DFT results

Crystal, Symmetry, System, Functional, Remark, Energy of substitution [eV]
pyrochlore La2O7Ti2, -, "Ti-site vanadium, 1 in 8", WC, doubtful: it includes the strain energy of another functional's geometry, 2.61
GeSnTe2, #160, "Ge-site Sb (site 1 of 2), 1 in 8", MACE-MPA-0 (machine-learned potential), -, 0.14
AlCTaTi, #164, "Al-site Ga, 1 in 8", r2SCAN+SOC, doubtful: it includes the strain energy of another functional's geometry, -0.05
O5Ta2, #12, "O-site N (site 2 of 3), 1 in 20", SevenNet-l3i5+D3(BJ) (machine-learned potential), -, 4.53
LaCu2Si2, I4/mmm, "Pt substituting for Cu, 1 in 10", PBE, -, -1.21
As2In3Sb, #6, "In-site Si (site 3 of 6), 1 in 12", r2SCAN+D3(BJ), doubtful: it includes the strain energy of another functional's geometry, 1.48
BrPbS2Sb, #12, "S-site Cl (4-fold site), 1 in 12", PET-OMAD-S+D3(BJ) (machine-learned potential), -, -0.47
As2CNbTi2, #156, "Ti-site Zr (6-fold site), 1 in 8", SevenNet-0 (machine-learned potential), -, -0.24
C3Hf2Ti, #10, "Ti-site vanadium, 1 in 4", PET-OMAD-S (machine-learned potential), -, 1.03
GeSiSn, #156, "Ge-site Al (next to 3 Ge and 1 Sn), 1 in 8", PET-OMat-S (machine-learned potential), -, 0.08
Ti3Co3Ge2Si, P3, "Al substituting for Ge (next to 3 Co and 6 Ti), 1 in 6", PBEsol, -, 1.12
As3In6PSb2, #156, "In-site Sn (site 1 of 6), 1 in 18", r²SCAN, doubtful: it includes the strain energy of another functional's geometry, 0.85
Ti2Pt2GeSi, P-4m2, "P substituting for Ge, 1 in 4", PBE, -, 0.67
GeO8Sn3, #71, "Sn-site Bi (site 2 of 2), 1 in 6", LDA, doubtful: it includes the strain energy of another functional's geometry, 2.98
Hf3S5Se, #156, "S-site P (site 1 of 5), 1 in 20", PET-OMat-S+D3(BJ) (machine-learned potential), -, 2.55
YAl3N4, P3m1, "S substituting for N (site 2 of 4), 1 in 16", r²SCAN, doubtful: it includes the strain energy of another functional's geometry, 2.56
CN2Ta3, #155, "Ta-site Mo, 1 in 12", r2SCAN+SOC, doubtful: it includes the strain energy of another functional's geometry, 0.53
Pb3S2Te, #164, "Te-site Cl, 1 in 4", PBEsol, doubtful: it includes the strain energy of another functional's geometry, -0.64
InN3ScY, #44, "In-site Ti, 1 in 9", r2SCAN+rVV10, -, -3.08
Y3InN4, I4/mmm, "Pb substituting for In, 1 in 4", PET-OMat-S (machine-learned potential), -, 1.20
Sn3Ge3N8, Imm2, "Bi substituting for Ge (4-fold site), 1 in 6", PBE, doubtful: it includes the strain energy of another functional's geometry, 1.73
NaS2Y, #166, "Na-site Mg, 1 in 7", PBE, -, 1.14
AlAs3BiIn3, #38, "Bi-site Si, 1 in 4", LDA, -, 0.22
GeSi5, #164, "Ge-site C, 1 in 6", TPSS, doubtful: it includes the strain energy of another functional's geometry, 0.92
Bi2Se, #164, "Se-site Cl (6-fold site), 1 in 12", LDA, -, -1.39
NiP4Si3, #121, "Si-site In (site 2 of 2), 1 in 12", LDA, doubtful: it includes the strain energy of another functional's geometry, 0.72
S3TeW2, #156, "S-site P (site 3 of 3), 1 in 12", PET-MAD-S 1.6+D3(BJ) (machine-learned potential), -, 1.44
S3Sc4Se3, -, "Sc-site Cd (next to 4 S and 2 Se) in a sheet, 1 in 8", MACE-MPA-0 (machine-learned potential), -, 3.11
GaInO6Sc2, #146, "Ga-site Sn, 1 in 4", LDA, doubtful: it includes the strain energy of another functional's geometry, 2.43
Se, P3121, "S substituting for Se, 1 in 27", PBEsol, doubtful, 0.13
rock-salt BrLi, #225, "Br-site Cl, 1 in 16", MACE-MPA-0 (machine-learned potential), -, -0.44
ZrHfSi2, P21/m, "In substituting for Si (next to 3 Hf, 2 Si and 4 Zr), 1 in 16", r²SCAN, doubtful: it includes the strain energy of another functional's geometry, 1.91